We ran LAK on cubic Tl6NbAsSe8 (No. 215) (remark: doubtful: it includes the strain energy of another functional's geometry) and found that its formation energy referenced to the I-43m phases of Tl3AsSe4 and Tl3NbSe4 is 2.953 meV/atom.